Fe incorporated on the Si sublattice (Fe_Si) in 4H-silicon carbide (P6₃mc, hexagonal) (4H polytype, hexagonal silicon site, q = -1, 5 unpaired spins, without phonon-carrier scattering, defect density 1e20 cm⁻³) was studied in PBEsol (partly with r2SCAN force constants) + T-matrix and Boltzmann transport (remark: the same calculation in r2SCAN missed its lab check on dopants that give free carriers; the defect's scattering is probably a little low; leaves out scattering by the defect's spin or reorientation), where its mean phonon-defect scattering rate from the force-constant change alone (2 THz) equals 0.078 ns⁻¹, its mean phonon-defect scattering rate from the force-constant change alone (3 THz) equals 0.41 ns⁻¹, its mean phonon-defect scattering rate from the force-constant change alone (4 THz) equals 1.4 ns⁻¹, its mean phonon-defect scattering rate from the force-constant change alone (6 THz) equals 11 ns⁻¹, its mean phonon-defect scattering rate from the force-constant change alone (8 THz) equals 70 ns⁻¹ and its mean phonon-defect scattering rate from the force-constant change alone (12 THz) equals 65 ns⁻¹.